First-principles data

1. cubic Hf<sub>2</sub>MnPd (Fm-3m): HISS DOS within ~0.2 eV of E<sub>F</sub> 0.911 states/eV per atom, ⟨v<sub>F</sub>⟩ 2.737 10⁵ m/s, G<sub>Hill</sub> 81.02 GPa, Young's modulus (Voigt–Reuss–Hill average) 207.3 GPa, elastic constant C<sub>11</sub> 263.2 GPa, elastic constant C<sub>12</sub> 103.4 GPa